Simulation summary

- (100)-oriented Rh2GeSb surface (#14): RPBE adsorption energy of OH by RPBE 0.49 eV